Simulation summary

Crystal; System; Functional; Remark; ¹¹⁵In NQCC (C_Q) [MHz]
amorphous InGaZnO4 (cooled at 3 K/ps); In atom (bonded to 4 O at 2.02 to 2.18 Å), defect-free, quenched sample 2; HSE06 on r2SCAN geometries; "such values missed their lab check, which had only other elements; a learned potential made the glass"; -434